{"formula": "(101)-oriented alpha-cristobalite SiO₂ with a silanol number of 4.9 OH/nm2 (all single silanols)", "case": "reaction O-SiH2(OH)* + H2O → O-SiH(OH)2* + H2 (co-reactant's ligand exchange; following O-H* + SiH2(NEt2)2 → O-SiH2(NEt2)* + HNEt2 and then O-SiH2(NEt2)* + H2O → O-SiH2(OH)* + HNEt2; the grafted Si is bonded to one O of the surface), periodic cell with a 1.63 nm² cross section", "xc": "r2SCAN+rVV10", "newly formed Si–O bond distance in the final state [Å]": 1.64, "newly formed H–O bond distance in the final state [Å]": 0.98}